Calculated properties

native-oxide model for ruthenium consisting of a disordered RuO$_{2}$ layer on Ru(0001) with 3.8 OH per square nanometre, inhibitor layer of 3-hexyne (bound by hexyne → C6H10*), 1.57 nm² supercell
functional: rev-vdW-DF2//r²SCAN+rVV10
remark: r2SCAN+rVV10 missed its lab check on layers' densities and losses; its electronic state is in doubt; one more molecule would fit; one patch of a glass that a learned potential made
saturation coverage (until sites run out or further molecules gain over 0.5 eV less than the first): 0.6 molecules per nm²

pristine Cu(111), inhibitor layer of CF3C2H4SH (bound by CF3C2H4SH → C3H4SF3* + ½ H2), 1.48 nm² supercell
functional: rev-vdW-DF2//r²SCAN+rVV10
remark: r2SCAN+rVV10 missed its lab check on layers' densities and losses
saturation coverage (until sites run out or further molecules gain over 0.9 eV less than the first): 6.1 molecules per nm²

a-HfO$_{2}$ (6.7 OH/nm²), inhibitor layer of hexafluoroacetylacetone (enol) (bound by Hhfac + OH* → C5HO2F6* + H2O), 1.19 nm² supercell
functional: rev-vdW-DF2//r²SCAN+rVV10
remark: r2SCAN+rVV10 missed its lab check on layers' densities and losses; one patch of a glass that a learned potential made
saturation coverage (until sites run out or further molecules gain over 0.8 eV less than the first): 2.5 molecules per nm²

clean TiN(100), inhibitor layer of 2,2,6,6-tetramethyl-3,5-heptanedione (enol) (bound by Hthd → C11H19O2* + ½ H2), 1.78 nm² supercell
functional: RPBE//r²SCAN+rVV10
remark: r2SCAN+rVV10 missed its lab check on layers' densities and losses
saturation coverage (until sites run out or further molecules gain over 1.5 eV less than the first): 1.7 molecules per nm²

wz-CoO(0001) with 5.7 bridging OH nm⁻², as a model of the native oxide on cobalt, inhibitor layer of ethanol (bound by EtOH + OH* → C2H5O* + H2O), 1.40 nm² supercell
functional: optB88-vdW//r²SCAN+rVV10
remark: r2SCAN+rVV10 missed its lab check on layers' densities and losses; this method nearly closes the oxide's gap
saturation coverage (until sites run out or further molecules gain over 0.9 eV less than the first): 5.7 molecules per nm²

bare Ru(10-10), inhibitor layer of (dimethylamino)trimethylsilane (bound by SiMe3(NMe2) → SiC5H14N* + ½ H2), 0.92 nm² cell
functional: r²SCAN+rVV10
remark: this method missed its lab check on layers' densities and losses
saturation coverage (until sites run out or further molecules gain over 1.3 eV less than the first): 2.2 molecules per nm²

bare CoSi$_{2}$(111) slab with a Si-Co-Si top trilayer, inhibitor layer of aniline (bound by aniline → C6H6N* + H*), 1.10 nm² supercell
functional: rev-vdW-DF2//r²SCAN+rVV10
remark: r2SCAN+rVV10 missed its lab check on layers' densities and losses
saturation coverage (until sites run out or further molecules gain over 0.6 eV less than the first): 3.6 molecules per nm²

amorphous SiO$_{2}$ with a methylated surface, used as a model of SiOCH, having 2.8 Si-CH$_{3}$ and 1.4 OH per square nanometer, inhibitor layer of phenylphosphonic acid (bound by PhPO3H2 + OH* → PC6H6O3* + H2O), 1.45 nm² supercell
functional: optB88-vdW//r²SCAN+rVV10
remark: r2SCAN+rVV10 missed its lab check on layers' densities and losses; another form might fill its gaps; one patch of a glass that a learned potential made; the slab may have a lower form
saturation coverage (until sites run out or further molecules gain over 0.5 eV less than the first): 0.7 molecules per nm²